O-vacancy defect in amorphous InGaZnO4, model 4 (168 atoms/cell), Fermi level at EC, reservoir ½O2; DFT-HSE06 (remark: a learned potential made the glass; not checked against measurements); site-minimum formation energy, charge +2: 2.27 eV; site-minimum formation energy, charge 0: 2.74 eV